{"formula": "interstitial molecular N2 in amorphous gallium zinc oxide (Ga:Zn = 1:2)", "case": "charge 0, as an N2 molecule, with N bonded to no metal, and N bonded to Zn at 2.47 Å", "xc": "DFT (r2SCAN)", "remark": "a learned potential made the glass", "length of the N-N bond [Å]": 1.094, "harmonic frequency of the defect's highest localized mode with the host clamped [cm⁻¹]": 2381, "mean q_Bader of that N [e]": -0.04}
{"formula": "amorphous InGaZnO4 of low density (4.75 g/cm³)", "case": "O atom (bonded to 1 In and 2 Ga at 1.81 to 2.13 Å), defect-free, quenched sample 7", "xc": "LAK on r²SCAN geometries", "remark": "such values missed their lab check; a learned potential made the glass", "NQCC C_Q for ¹⁷O [MHz]": 4.36}
{"formula": "W(CO)6/Cu(111), clean surface", "case": "coverage 1.14 per nm², intact", "xc": "vdW-DF2", "remark": "the same calculation in r2SCAN+rVV10 missed its lab check; at best metastable, as a reacted form is lower in r2SCAN+rVV10", "adsorption energy, defined as E(adsorbate/surface) − E(surface) − E(free adsorbate) [eV]": -0.35}
{"formula": "amorphous mixed oxide of indium, gallium and zinc in the atomic proportions 1:4:1", "case": "Ga atom (neighbours O at 1.83, 1.88 and 1.95 Å; H at 1.57 and 1.98 Å; nearest metal Zn at 3.02 Å; 1.57 Å from the defect) at an O vacancy holding two H (charge 0; as two H on metals; the missing O was bonded to 3 Ga; nearest metals Ga at 1.8 Å, Ga at 2.0 Å, Ga at 2.4 Å, Ga at 2.8 Å and Zn at 3.2 Å)", "xc": "HSE06 on r²SCAN geometries", "remark": "such values missed their lab check; a learned potential made the glass", "nuclear quadrupole coupling constant C_Q of ⁷¹Ga [MHz]": -20.1, "quadrupolar asymmetry parameter ηQ": 0.80}
{"formula": "decomposition of adsorbed CCO to adsorbed CO and adsorbed atomic carbon on the Ir(211) surface", "xc": "r²SCAN+rVV10//rev-vdW-DF2", "remark": "the same calculation in rev-vdW-DF2 missed its lab check", "Ea from the adsorbed reactant [eV]": 0.32}
{"formula": "clean (-111)-oriented monoclinic HfO2 surface", "case": "surface O atom (bonded to 2 Hf, and to Si of the adsorbate; 0.2 Å above the adsorbate-free surface's top heavy atom) beside reacted Si2Cl6 (split into Cl4Si2 (on Hf and O) and 2 × Cl (on Hf)), coverage 0.76 per nm²", "xc": "HSE06 ΔSCF on r²SCAN+rVV10 geometries", "remark": "its lab check passed, but had no case like this; other products may be lower", "EB(O 1s) (adsorbate-free surface E_vac = 0, calibrated to one experimental line) [eV]": 536.86, "ΔBE(O 1s) vs. the substrate peak [eV]": 1.38}
{"formula": "OH-functionalized amorphous SiO2 at 4.1 OH/nm²", "case": "etch step (*O)Si(OH)3 + H3PO4(g) → *OH + Si(OH)3(OPO(OH)2)(g) (H3PO4 breaking the last Si-O back bond; once the site has reacted with 2 H2O), at the Si that starts bonded to O at 1.61, O at 1.61, O at 1.63 and O at 1.65 Å, whose 1.63 Å bond breaks, 1.45 nm² cell", "xc": "HSE06-D3(BJ)//r²SCAN+rVV10", "remark": "not checked against measurements; one patch of a glass that a learned potential made; one site of one small amorphous model; the surface is metastable, as it has a lower form", "pre-reaction adsorption energy (negative = favorable) [eV]": -1.60, "ΔE (separated reactants → separated products) [eV]": 0.47, "energy of the adsorbed products relative to the separated reactants [eV]": -0.79, "desorption energy E_des of the volatile product [eV]": 1.25}
{"formula": "CHCCC/Mo(321) adsorption system", "xc": "rev-vdW-DF2", "remark": "this method missed its lab check", "energy of formation from CH4(g) and H2(g) [eV]": 3.55}
{"formula": "Al3Sc(111) / SiO2(0001) α-quartz (O-terminated) coincidence interface containing interstitial N", "case": "one solute atom per 0.87 nm², matched at 3:4 surface cells, rotated by 30°, SiO2 strained by 1.7% and 1.7%", "xc": "RPBE", "remark": "the same calculation in r2SCAN missed its lab check; an idealized interface, with no sites tried inside the SiO2; the partner has distorted; a lower structure may exist; the conductor would break within itself first; the fracture surfaces are metastable; the bare oxygen-rich face may have a lower form", "free-surface minus interface segregation energy per solute atom (Rice-Wang, negative = embrittling), with the solute on the Al3Sc fracture surface [eV]": 0.64}
{"formula": "a-Ta2O5 with an OH site density of 4.7 sites/nm²", "case": "reaction O-H* + MoO2Cl2 → O-MoO2Cl* + HCl at a full inhibitor layer of (dimethylamino)trimethylsilane (bound by SiMe3(NMe2) + H* → SiC3H9* + C2H7N; 3.9 per nm²), less one molecule per cell,, 1.27 nm² cell", "xc": "optB88-vdW//r²SCAN+rVV10", "remark": "not checked against measurements; one patch of a glass that a learned potential made; the slab has a lower form", "apparent activation energy relative to the separated reactants [eV]": 0.04, "transition-state energy relative to the adsorbed state [eV]": 0.86, "transition-state destabilization by the inhibitor (positive if raised), inhibited minus uninhibited surface at their respective best sites [eV]": 1.30, "ΔE, separated reactants → adsorbed products [eV]": -0.67, "ΔE_rxn (separated reactants → separated products) [eV]": -0.32}
{"formula": "AlN(10-10) clean surface", "case": "neutral Si atom on Al's site, 1.23 nm² cell", "xc": "RPBE//r²SCAN+rVV10", "remark": "r2SCAN+rVV10 missed its lab check", "segregation energy from the 6th layer to the outermost layer, negative when segregation is favoured [eV]": -0.97, "E(layer 2) − E(layer 6) [eV]": -1.21, "E(layer 3) − E(layer 6) [eV]": -0.43, "E(layer 4) − E(layer 6) [eV]": -0.40}
{"formula": "α-quartz germania", "sg": "P3_121, No. 152", "case": "point defect Al_Ge, in its lowest form at each charge", "xc": "HSEsol", "remark": "not checked against measurements", "(0/1+) thermodynamic transition level above the valence band edge [eV]": 0.47, "∂(ε(+1/0) − E_VBM)/∂P [meV/GPa]": -2, "pressure coefficient of the (+1/0) transition level relative to the conduction band, as depth below the CBM [meV/GPa]": 46}
{"formula": "gallium arsenide (GaAs)", "sg": "F-43m, No. 216", "case": "As substituting for Ga at the (111) coherent twin boundary, a rotation twin, charge 0", "xc": "HSE06 on r²SCAN geometries (VASP)", "remark": "not checked against measurements", "ΔE_seg (site adjacent to the fault plane, nearest position, negative = segregation favored) [eV]": -0.054, "segregation energy at the lowest-energy site near the fault (negative = bound) [eV]": -0.115}
{"formula": "amorphous organosilicate dielectric (SiCOH) containing one -CH3 group per silicon atom (simulated as Si22C22O33H66)", "case": "reaction Si-CH3 + H2 → Si-H + CH4 of one molecule with one Si-CH3 bond, at one 1.84 Å bond picked as typical, with the attacked Si bonded to 3 O and 1 C, and the leaving C to 3 H and 1 Si at angles of 111°, 111° and 111° to the bond", "xc": "transition-state theory on r²SCAN+rVV10", "remark": "not checked against measurements; the glass is a bond-switching model; other bonds change too; no tunnelling or back reaction", "log10 of the pre-exponential factor in s⁻¹ at 900 °C, including the zero-point contribution": 8.6}
{"formula": "gas-phase dissociation Ti(OiPr)2⁺ → Ti(OiPr) + OiPr⁺ (rearranged)", "xc": "ωB97M-V//ωB97X-D3(BJ)", "remark": "not checked against measurements; a ground state's spin is unsure", "E_diss at 0 K [eV]": 4.37}
{"formula": "surface reaction CH3N(CH2)CHCN(CH3)CH3* + O* ⟶ CH3N(CH)CHCN(CH3)CH3* + OH* on the Co(0001) slab", "xc": "harmonic transition-state theory on RPBE//rev-vdW-DF2", "base-10 logarithm of the per-site forward rate constant in s⁻¹ at 200 °C and unit coverages": 0.3, "base-10 logarithm of the per-site forward rate constant in s⁻¹ at 300 °C and unit coverages": 2.5, "base-10 logarithm of the per-site forward rate constant in s⁻¹ at 400 °C and unit coverages": 4.1, "log10 of the reverse rate coefficient in s⁻¹ per surface site at 300 °C, for unit coverages of the reacting species": 4.0}
{"formula": "amorphous mixed oxide of indium, gallium and zinc in the atomic proportions 5:1:6", "case": "O atom (bonded to 1 In and 3 Zn; 2.51 Å from the defect) at interstitial H (charge -1; as H on metal; nearest metals Zn at 1.7 Å, Zn at 1.7 Å, Zn at 1.8 Å, In at 2.9 Å and Zn at 3.3 Å)", "xc": "DFT (r2SCAN)", "remark": "not checked against measurements; a learned potential made the glass; usually not the lowest form at this charge; includes a lasting rearrangement of the glass; without the cell's charged background, about 0.2 eV higher per unit of positive charge; with the core hole its sign may differ", "initial-state O 1s core-level binding energy shift relative to the O average in the defect-free film [eV]": -0.29, "initial-state O 1s core-level shift (CLS) from the same atom's binding energy in the pristine structure [eV]": -0.41}
{"formula": "clean Si(100)-p(2×2) with buckled dimers", "case": "N atom (bonded to H, N and C) of intact adsorbed benzotriazole, coverage 0.85 per nm²", "xc": "HSE06 ΔSCF on r²SCAN+rVV10 geometries", "remark": "not checked against measurements; less sure, as electrons probably drifted into a level that the hole pulls down", "core-level N 1s binding-energy shift (relative to N bonded to H, C and N in gaseous benzotriazole) [eV]": 0.10}
{"formula": "[Zn(C3H6NO3)(H2O)4]⁺ cation in water", "case": "octahedral, singlet, ligand bound by 1 amine N and 1 carboxyl O, protonated at alcohol O; ligand, in any protonation state: L-serinate", "xc": "ωB97M-V/SMD//B3LYP-D4 with no outer waters", "Wiberg bond order between zinc and the coordinated carboxyl oxygen": 0.13, "Wiberg bond order of the Zn–N(amine) bond": 0.15, "smallest Zn–O(water) Wiberg bond index (WBI)": 0.09, "largest Zn–water Wiberg bond order": 0.11}
{"formula": "4H-silicon carbide", "case": "C_i–Mg_Si, 4H polytype, charge -2, Cs symmetry, local vibrational mode: the highest of 3, mainly a stretch of C-C", "xc": "HSE06 at r²SCAN's lattice", "harmonic frequency ω [cm⁻¹]": 1649}
{"formula": "W", "sg": "Im-3m", "case": "off-center N on W's site", "xc": "RPBE", "remark": "not checked against measurements", "formation energy above that of the most favorable N site [eV]": 0.83}
{"formula": "reaction 3 Ni(CH2CHCH2)Cp(g) + 1/2 [AlCl3]2(g) + 9/10 H2(g) → Ni3Al(s) + 24/5 CpH(g) + 3 HCl(g)", "xc": "ωB97M-V with measured sublimation enthalpies and rev-vdW-DF2's formation energy of the solid", "remark": "this method missed its lab check", "ΔH_298K for the reaction [eV]": -0.62}
{"formula": "Y2Al3Si2", "sg": "C2/m, No. 12", "case": "r2SCAN structure, axes b < c < a", "xc": "r²SCAN + Boltzmann transport with a constant mean free path", "remark": "not checked against measurements", "relative resistivity change in a transverse magnetic field (orbital effect, averaged over three axes, B times mean free path of 100 T nm) [%]": 1.4, "relative resistivity change in a transverse magnetic field (orbital effect, averaged over three axes, B times mean free path of 1000 T nm) [%]": 45, "orbital contribution to the longitudinal magnetoresistance at Bλ = 100 T nm, averaged over x, y and z [%]": 0.96, "orbital contribution to the longitudinal magnetoresistance at Bλ = 1000 T nm, averaged over x, y and z [%]": 32}
{"formula": "amorphous mixed oxide of indium, gallium and zinc in the atomic proportions 1:3:2", "case": "O atom (bonded to 2 Ga and 1 Zn; 3.03 Å from the defect) at an O vacancy (charge 0; the missing O was bonded to 1 In, 1 Ga and 2 Zn; nearest metals Ga at 1.4 Å, Zn at 1.4 Å, In at 2.5 Å, Zn at 2.7 Å and Zn at 3.4 Å)", "xc": "LAK on r²SCAN geometries", "remark": "such values missed their lab check; a learned potential made the glass", "NQCC C_Q for ¹⁷O [MHz]": 4.28}